First-principles data

rVV10 predicts that SnTiS₂Se₂ (No. 156) has a minimum optical phonon frequency ω_min at the Γ point (imaginary modes negative) of 14.68 1/cm. PET-OMat-S (machine-learned potential) gives Ti₆N (No. 162) a minimum optical phonon frequency ω_min at the Γ point (imaginary modes negative) of 163.0 1/cm.